WPt<sub>2</sub> (space group No. 139) by RPA@r²SCAN => E<sub>f</sub> -0.23 eV per atom
Pt2CdCu (space group P4mm) by r²SCAN => E<sub>f</sub> -0.13 eV per atom
Cd<sub>5</sub>BeS<sub>4</sub>Se<sub>2</sub> (space group No. 25) by SCAN (remark: doubtful: it includes the strain energy of another functional's geometry) => E<sub>f</sub> -0.78 eV per atom
Zr<sub>2</sub>Zn (space group No. 139) by r²SCAN => E<sub>f</sub> -0.20 eV per atom